Simulation summary

compound	space group	case	experiment	functional	remark	computed bandgap energy [eV]
monoclinic Ga2S3	Cc	on the lattice of Ga2Se3	unstrained Ga2S3 (α): optical gap = 2.85 eV (300 K)	HSE06@PBE	doubtful	2.4